- tetragonal InAu5Cu2 in I4/mmm: DFT-r2SCAN bulk modulus 142 GPa
- tetragonal SnHf8 in I4/mmm: DFT-r2SCAN bulk modulus 105 GPa
- trigonal TiZnTeO6 in P-31c: DFT-r2SCAN bulk modulus 145 GPa
- monoclinic Mo8V3 in C2/m: DFT-r2SCAN bulk modulus 254 GPa
- cubic Al18Mo2Mg3 in Fd-3m: DFT-r2SCAN bulk modulus 98 GPa
- rhombohedral ZnCuNiLa in R3m: DFT-r2SCAN bulk modulus 82 GPa
- tetragonal NbTaLaGe2 in I-4m2: DFT-r2SCAN bulk modulus 122 GPa
- tetragonal ZnPt12Hf3 in P4/mmm: DFT-r2SCAN bulk modulus 244 GPa
- orthorhombic copper zinc silicon sulfide: DFT-r2SCAN bulk modulus 87 GPa
- hexagonal BiHf4As2P in P-6m2: DFT-r2SCAN bulk modulus 127 GPa
- monoclinic iridium pentafluoride (IrF5) in C2/c: r2SCAN+rVV10 bulk modulus 28 GPa
- tetragonal ordered Hg0.5Cd0.5Te in I-42d: r2SCAN+rVV10 bulk modulus 43 GPa
- hexagonal Ta3InS6 in P6_3/mcm: DFT-r2SCAN bulk modulus 36 GPa
- Sc3Zr2In in Pmc21: DFT-r2SCAN bulk modulus 74 GPa
- cubic Bi3Sc4 in I-43d: r2SCAN+rVV10 bulk modulus 70 GPa
- orthorhombic AlAu3Mg2 in Cmmm: DFT-r2SCAN bulk modulus 103 GPa